Within r²SCAN+rVV10, IrGaInS5 (#8) (spin-paired calculation) is found to have a cell volume per atom of 19.5 Å3/atom.

Within r²SCAN+rVV10, OsCl5 (#2) is found to have a cell volume per atom of 24.3 Å3/atom.

Within derived from r²SCAN and from the RPA on formation and cohesion (on r²SCAN's orbitals), AlCuCs4Te4 (#23) is found to have a discrepancy in energy of formation between the random-phase approximation and the exchange-correlation functional of 0.04 eV/atom.

Within a learned potential, on a structure that the potential relaxed and DFT didn't, MnCuLiSiO4 (#82) is found to have a V_MLIP (MLIP-relaxed geometry, not DFT-relaxed) of 10.91 Å3/atom, a MLIP formation energy (MLIP-relaxed structure, no DFT relaxation) of -2.266 eV/atom and a ΔE_MLIP vs. competing phases (MLIP-relaxed, not DFT-relaxed) of 65 meV atom⁻¹.

Cu2AuO3 (C2) was studied in r²SCAN, where its volumetric mass density equals 9.32 g cm⁻³, its cohesive energy per atom equals 3.81 eV/atom and its DOS(E_F) equals 0.58 per eV per atom.

Within r²SCAN, HfYbDy (#59) (remark: 4f moments left out; the magnetic order is undecided) is found to have a net magnetization of 0.04 μ_B/atom.

MoLa3S6 (#58) was studied in r²SCAN+rVV10, where its heat of formation equals -2.07 eV/atom.

Within r²SCAN, orthorhombic OsB2 is found to have a volumetric mass density of 12.82 g cm⁻³, an E_hull (compound itself excluded from the hull) of -4 meV atom⁻¹, a cohesive energy per atom of 7.07 eV/atom and a DOS(E_F) of 0.18 per eV per atom. In the lab, it shows a density of 12.83 g/cm³ (orthorhombic, theoretical density from lattice).